DFT results

zinc-blende SiC, Ni incorporated on the Si sublattice, polytype: 3C, defect charge: -1, total spin: 3/2, approx. defect point group: Td; r²SCAN on HSE06 geometries; spin population summed over all C atoms: 1.24 electrons; spin population summed over all Ni atoms: 1.54 electrons; spin population summed over all Si atoms: 0.22 electrons
alpha-quartz SiO₂, complex formed by the K interstitial and C incorporated on the O sublattice, q = 0, S = 1/2, approximately C1 symmetry; r²SCAN on HSE06 geometries; spin population summed over all C atoms: 0.81 electrons; spin population summed over all K atoms: 0.00 electrons; spin population summed over all O atoms: 0.15 electrons; spin population summed over all Si atoms: 0.04 electrons
C (space group #227), substitutional Ni, 0 charge state, spin-1, near-C_3v symmetry; PBEsol on HSE06 geometries; spin population summed over all C atoms: 1.28 electrons; spin population summed over all Ni atoms: 0.72 electrons
bixbyite In₂O₃, complex formed by Ga incorporated on the In sublattice and C incorporated on the O sublattice, net charge +3, electron spin 1/2, host In site with 6 bonds to O averaging 2.19 Å, symmetry close to C1; DFT-HSE06 (remark: probably depends on the cell's size); spin population summed over all C atoms: 0.03 electrons; spin population summed over all Ga atoms: 0.03 electrons; spin population summed over all In atoms: 0.45 electrons; spin population summed over all O atoms: 0.49 electrons
monoclinic HfO2 (space group P21/c), C on O's site next to Mg on Hf's site, charge +1, spin 1/2, on the O site with 3 Hf at a mean 2.08 Å, about C1 symmetry; PBEsol on HSE06 geometries; spin population summed over all C atoms: 0.54 electrons; spin population summed over all Hf atoms: 0.09 electrons; spin population summed over all Mg atoms: 0.05 electrons; spin population summed over all O atoms: 0.32 electrons
monoclinic ZrO₂, complex formed by Nb incorporated on the Zr sublattice and C incorporated on the O sublattice, net charge 0, electron spin 1/2, host O site with 4 bonds to Zr averaging 2.21 Å, symmetry close to C1; DD-PBE0 on HSE06 geometries (remark: this charge is never the stable one); spin population summed over all C atoms: 0.69 electrons; spin population summed over all Nb atoms: -0.01 electrons; spin population summed over all O atoms: 0.21 electrons; spin population summed over all Zr atoms: 0.11 electrons